{"compound": "baddeleyite (ZrO2)", "system": "C in an interstitial position, total spin moment of 1 μB in the -3 charge state and 0 μB in the -4 charge state, with a metastable structure in the -3 charge state", "method": "DFT-r2SCAN", "remark": "one charge is never the lowest (negative U); the same atoms are lower as another defect; the host also self-traps holes; such values missed their lab check", "PL band width W(0 K) for hole capture by the -4 state [eV]": 0.43}
{"compound": "alpha-GaN", "system": "vacant N site paired with a P-for-N substitution, net spin moment: 1 μB for charge 0, 0 μB for charge -1", "method": "HISS", "remark": "such values missed their lab check", "PL band width W(0 K) for hole capture by the -1 state [eV]": 0.41}